Computed values

CuYSi in No. 194, (11-20)-oriented surface, 4.1 Å slab
functional: MACE-MPA-0 (machine-learned potential)
surface energy σ: 1.48 J/m2